Computed values

| crystal | space group | method | difference between the lowest direct and fundamental band gaps (E_dir − Eg) in DD-r2SCANH [eV] |
|---|---|---|---|
| Rb₂TeBr₂F₄ | I4/mmm | DD-r²SCANH with spin-orbit coupling | 0.00 |